Computed values

## low-density amorphous InGaZnO4 (5.53 g/cm³), O atom (bonded to 1 In, 1 Ga and 1 Zn at 1.81 to 2.10 Å) (the lower in coupling of 2 such), defect-free, melt-quenched sample 1
LAK on r²SCAN geometries results
remark: such values missed their lab check; a learned potential made the glass
oxygen-17 quadrupolar coupling C_Q: 4.05 MHz